{"formula": "FeSi-type OsSi", "sg": "#198", "case": "neutral Si monovacancy, 32-atom cell, Si-rich growth conditions", "xc": "PET-OMat-S (machine-learned potential)", "defect formation energy [eV]": 2.43}